compound  symmetry  theory  magnetic moment [μB per atom]  measured
Ga5Cu3Ba  P4/mbm, tetragonal  r2SCAN  0.00  -
olivine-type Mn2GeSe4  -  r2SCAN+rVV10  0.00  -
Ga2MgSiO6  P21/c, monoclinic  r2SCAN  0.00  -
NiFe2O4  Ima2  HSE06  0.00  NiFe2O4 (spinel, Fd-3m): saturation moment per atom = 0.329 μB (low temperature)
alpha-PtNa2O3  C2/c, monoclinic  r2SCAN  0.00  -
AgTiNS  Pmn21  r2SCAN  0.00  -
alpha-beryllium nitride  -  r2SCAN  0.00  -
InNiGe  I41/acd, tetragonal  r2SCAN  0.00  -
WCu2O5  C2/m, monoclinic  r2SCAN+U  0.00  -
NiMn3H  P-4m2, tetragonal  r2SCAN  0.00  -
Bi2AlIn  P2/m, monoclinic  r2SCAN+rVV10  0.00  -
Y2Ge  P-62m, hexagonal  r2SCAN  0.66  -